Calculated properties

compound, symmetry, measured, method, result
cubic Rh3La4, I-43d, -, r2SCAN, calculated density 7.90 g/cm3; atomisation energy per atom 5.31 eV per atom; electronic DOS g(EF) 0.731 per eV per atom
rhombohedral Y4BaLi2Te6, R3m, -, r2SCAN, calculated density 5.49 g/cm3; energy relative to competing phases 43 meV atom⁻¹; atomisation energy per atom 4.23 eV per atom; electronic DOS g(EF) 0.37 per eV per atom
rhombohedral BaC6Te, R3c, -, r2SCAN, calculated density 3.49 g/cm3; energy relative to competing phases 1538 meV atom⁻¹; atomisation energy per atom 5.24 eV per atom
La5Rh3, P4/ncc, -, r2SCAN, calculated density 7.69 g/cm3; energy relative to competing phases 10 meV atom⁻¹; atomisation energy per atom 5.16 eV per atom; electronic DOS g(EF) 0.72 per eV per atom
AuSbTe, C2/c, -, r2SCAN+rVV10, calculated density 9.02 g/cm3; energy relative to competing phases -35 meV atom⁻¹; atomisation energy per atom 3.12 eV per atom
monoclinic Sc3Se4, C2/m, -, r2SCAN, calculated density 4.66 g/cm3; energy relative to competing phases -11 meV atom⁻¹; atomisation energy per atom 5.14 eV per atom; electronic DOS g(EF) 0.34 per eV per atom
rhombohedral MgSiF6, R-3, -, r2SCAN, calculated density 3.08 g/cm3; energy relative to competing phases -60 meV atom⁻¹; atomisation energy per atom 5.07 eV per atom
hexagonal MoZrC2, P63/mmc, -, r2SCAN, calculated density 7.64 g/cm3; energy relative to competing phases 55 meV atom⁻¹; atomisation energy per atom 7.16 eV per atom; electronic DOS g(EF) 0.19 per eV per atom
hexagonal HfTe, P-6m2, -, r2SCAN+rVV10, calculated density 10.98 g/cm3; energy relative to competing phases 8 meV atom⁻¹; atomisation energy per atom 5.40 eV per atom; electronic DOS g(EF) 0.09 per eV per atom
tetragonal Hf3C2N, I4/mmm, -, r2SCAN, calculated density 13.02 g/cm3; energy relative to competing phases 16 meV atom⁻¹; atomisation energy per atom 7.93 eV per atom; electronic DOS g(EF) 0.18 per eV per atom
hexagonal PbMg2N, P63/mmc, -, r2SCAN, calculated density 6.37 g/cm3; atomisation energy per atom 3.31 eV per atom; electronic DOS g(EF) 0.309 per eV per atom
stannite-type SnZnAg2S4, -, "SnZnAg2S4 (pirquitasite, I-4): density = 4.822 g/cm³ (calculated from X-ray cell, X-ray diffraction)", r2SCAN, calculated density 4.78 g/cm3; energy relative to competing phases 20 meV atom⁻¹; atomisation energy per atom 3.27 eV per atom
rhombohedral MgCu3S8, R-3, -, r2SCAN, calculated density 3.88 g/cm3; energy relative to competing phases 38 meV atom⁻¹; atomisation energy per atom 3.46 eV per atom; electronic DOS g(EF) 0.43 per eV per atom
Ti6CrFe14AlSi6, R-3, -, r2SCAN, calculated density 6.95 g/cm3; energy relative to competing phases 41 meV atom⁻¹; atomisation energy per atom 5.02 eV per atom
orthorhombic GaZnGeN3, C2221, -, r2SCAN, calculated density 6.08 g/cm3; energy relative to competing phases 12 meV atom⁻¹; atomisation energy per atom 4.16 eV per atom
orthorhombic In3TlS3, Pnnm, -, r2SCAN, calculated density 5.78 g/cm3; energy relative to competing phases -22 meV atom⁻¹; atomisation energy per atom 3.23 eV per atom